| formula | space group | case | method | result |
|---|---|---|---|---|
| B2 CoFe | - | j: 0.7, double counting: fixed, bands: r2scan, kelvin: 600 | r2SCAN+DMFT at 600 K with J = 0.7 eV and a fixed double counting | resistivity's change with a tenth of the assumed scattering rate 14 %; paramagnet's power factor at 600 K by DMFT 0.6 μW/(cm K²); paramagnet's electronic thermal conductivity at 600 K by DMFT 22.4 W/(m K) |
| Sc3CoGa5 | Amm2 | - | r2SCAN+DMFT at 600 K with a fixed double counting | resistivity's change with a tenth of the assumed scattering rate 84 % |
| Fe4Ga | I4/m | - | r2SCAN+DMFT at 600 K with a fixed double counting | resistivity's change with a tenth of the assumed scattering rate 5 %; paramagnet's power factor at 600 K by DMFT 0.0 μW/(cm K²); electrons' thermal conductivity at 600 K by DMFT 13.4 W/(m K) |
| B$_6$Co$_{20}$Mn$_3$ | No. 225 | - | r2SCAN+DMFT at 600 K with a fixed double counting | resistivity's change with a tenth of the assumed scattering rate 9 %; paramagnet's power factor at 600 K by DMFT 0.0 μW/(cm K²); paramagnet's electronic thermal conductivity at 600 K by DMFT 15.2 W/(m K) |
| V6O13 | C2/m | - | r2SCAN+DMFT at 600 K | resistivity's change with a tenth of the assumed scattering rate 25 %; paramagnet's electronic thermal conductivity at 600 K by DMFT 1.5 W/(m K); paramagnet's power factor at 600 K by DMFT 2.5 μW/(cm K²) |
| Co7Pd6 | R-3m | - | r2SCAN+DMFT at 600 K with a fixed double counting | resistivity's change with a tenth of the assumed scattering rate 10 %; paramagnet's electronic thermal conductivity at 600 K by DMFT 18.4 W/(m K) |
| Al$_4$Fe$_3$Mn | No. 123 | - | r2SCAN+DMFT at 600 K with a fixed double counting | resistivity's change with a tenth of the assumed scattering rate 15 %; paramagnet's power factor at 600 K by DMFT 0.1 μW/(cm K²); electrons' thermal conductivity at 600 K by DMFT 13.74 W/(m K) |
| GaNi$_6$Si | No. 123 | - | r2SCAN+DMFT at 600 K with a fixed double counting | resistivity's change with a tenth of the assumed scattering rate 81 % |